First-principles data

crystal; space group; system; theory; remark; result
GeIn2O2; No. 139; -; DFT (PBEsol); -; E_f -0.70 eV per atom
potassium calcium bromide K2CaBr4; No. 139; -; LAK; -; volume per atom 37.5 Å^3/atom
C12H4F4At2O2; No. 2; -; r2SCAN+D3(BJ); -; "modulus of rigidity (Hill average) 4.07 GPa; Young's modulus E in the Hill approximation 10.80 GPa; Poisson's ratio from the Hill-averaged bulk and shear moduli 0.328"
Cd5Se3Te3Zn; No. 156; -; PBE0; -; calculated Eg (direct) 1.715 eV
intermetallic BaSrIn2; No. 160; -; WC; -; E_f -0.40 eV per atom
intermetallic TiAu3; No. 221; -; r2SCAN+rVV10; -; magnetization M 0.50 μ_B/atom
LaSH; P-6m2; -; r2SCAN meta-GGA; -; E_f -1.82 eV per atom
V3Pd2Pt; P4/mmm; +1.6% uniaxial strain along [110]; DFT (PBEsol); -; volume per atom 13.7 Å^3/atom
Sc3Rh2Ag3; P-62m; -; r2SCAN meta-GGA; -; "density 7.581 g/cm3; average nearest-neighbor distance 2.751 angstrom; cell length a 7.262 angstrom; unit cell dimension c 3.186 angstrom; mean Rh-site bond distance (CN = 9) 2.763 angstrom"
LuNOV; No. 123; -; HSE06 hybrid DFT; -; magnetization M 0.00 μ_B/atom
C2PbSi; No. 25; at 2 GPa; r2SCAN+rVV10; -; volume per atom 15.1 Å^3/atom
Ir8Li3HgGe4; I4/mmm; -; optB88-vdW; doubtful; mean density of states in a window of roughly ±0.4 eV centred on EF 0.265 states/eV per atom
SnW3S7Te; P3m1; -; SCAN+rVV10; -; volume per atom 19.9 Å^3/atom
zinc mercury telluride Zn5HgTe6; No. 1; -; Stillinger-Weber (force field); doubtful: it relaxed to a cell whose proportions differ from the given one's by over 8%; lowest zone-center optical phonon frequency (negative if imaginary) 38.36 cm⁻¹
CoCuAl2; I4/mmm; -; WC; -; mean density of states in a window of roughly ±0.2 eV centred on EF 0.478 states/eV per atom
BiCa4ClS2; No. 139; -; HSE06 hybrid DFT; -; calculated band-gap energy 1.95 eV